Calculated properties

## AgMnVO4 in Pnma
HSE06, on the structure from r²SCAN+U results
optical permittivity ε_opt: 4.59

## O2Sc2Se in P-3m1, trigonal, temperature: 300
Boltzmann equation in the hybrid HSE06 results
direction-averaged lattice thermal conductivity κ_lat at 300 K from the HSE06 phonon BTE: 11.66 W/(m K)
HSE06 lattice thermal conductivity along the least conductive direction at 300 K: 10.26 W/(m K)
ratio of maximum to minimum directional lattice thermal conductivity at 300 K from the Boltzmann transport equation with HSE06: 1.20
mean relative phonon linewidth at 300 K (BTE, HSE06): 1.50 %
relative weight of the Wigner coherence term in κ_lat at 300 K (BTE with the HSE06 hybrid functional): 1.40 %

## AlIn2P3 in I-4m2, tetragonal
Boltzmann equation in the hybrid HSE06 results
relative weight of the Wigner coherence term in κ_lat at 300 K (BTE with the HSE06 hybrid functional): 0.26 %
ratio of maximum to minimum directional lattice thermal conductivity at 300 K from the Boltzmann transport equation with HSE06: 1.42
lowest directional lattice thermal conductivity at 300 K from the Boltzmann transport equation with HSE06: 28.46 W/(m K)
mean relative phonon linewidth at 300 K (BTE, HSE06): 0.46 %
direction-averaged lattice thermal conductivity κ_lat at 300 K from the HSE06 phonon BTE: 36.38 W/(m K)
κl,avg (HSE06, T = 300 K, grain size 20 nm): 4.4 W/(m K)

## Ca4ZnO5 in C2/m
DFT (r2SCAN) results
formation energy per atom: -2.85 eV/atom

## huntite-type Al3B4HoO12
hybrid DFT (HSE06) results
formation energy per atom: -2.96 eV/atom

## FeB-type HfSi in Pnma
r²SCAN, quasi-harmonic to first order results
mean linear thermal expansion coefficient at 300 K from r2SCAN: 7.5 ppm/°C
r2SCAN average linear TEC in the range 300–1000 K: 8.15 ppm/°C
r2SCAN Grüneisen parameter γ at 300 K: 1.61
(∂P/∂T)_V at 300 K (r2SCAN): 3.49 MPa/K

## BaFMnP in P4/nmm, tetragonal
DFT (r2SCAN) results
density ρ: 4.87 g cm⁻³
energy relative to competing phases: -18 meV atom⁻¹
E_coh: 4.63 eV/atom

## K2SnTe4Zn in I-42m, tetragonal
phonons at Γ and the response to a field (r²SCAN+rVV10) results
ε_static as supplied to AMSET: 11.0
effective polar-mode energy Epo: 18 meV

## ordered BeSiAs1.5P0.5 in C2, monoclinic
DFT (r2SCAN) results
density ρ: 3.73 g cm⁻³
energy relative to competing phases: 4 meV atom⁻¹
E_coh: 3.95 eV/atom

## wolframite-type MnMoO4 in P2/c
r²SCAN+U results
thermal-conductivity-weighted median phonon mean free path Λ50 at 300 K (Boltzmann transport, r2SCAN with Hubbard U): 11.5 nm
4-phonon to total scattering rate ratio τ_4ph⁻¹/τ_tot⁻¹ for heat-carrying modes (phonon BTE, r2SCAN+U, 300 K): 5.9 %
Δκ_lat/κ_lat on full isotopic enrichment of every element (r2SCAN+U, 300 K): 0.6 %

## Ag2La3Si4Zn2 in Immm, orthorhombic, (112) face
DFT (r2SCAN) results
surface formation energy: 1.15 J/m²

## Cu2CdGeTe4 in I-42m
Meep, on r²SCAN+rVV10 with the gap of HSE06 results
365 nm extinction ratio as a wire-grid polarizer: 22.8 dB
TM transmittance of the wire-grid polarizer at 365 nm: 68 %

## B6Cr2V3 in Cmmm, orthorhombic
DFT (r2SCAN) results
net magnetic moment μ: 0.00 Bohr magnetons per atom

## YbTe in Fm-3m
hybrid DFT (HSE06) results
calculated Eg (direct): 1.51 eV

## chalcopyrite BCuSe2 in I-42d, tetragonal, gap: HSE06, wavelength: 589, thickness: 500
r²SCAN+rVV10 with independent particles and HSE06's gap results
polarization anisotropy of the absorption onset: 0.04 eV
abs. coeff. (589 nm): 0.00 per μm
theoretical maximum solar cell efficiency for a film 500 nm thick: 3.0 %
IPA optical dielectric constant: 8.11

## Ti2ZnO in Cmcm
r²SCAN, from the optical spectrum results
conduction-electron plasma energy: 2.38 eV